Within r2SCAN, AuSi (Pnma) is found to have a bulk modulus B<sub>0</sub> of 98 GPa.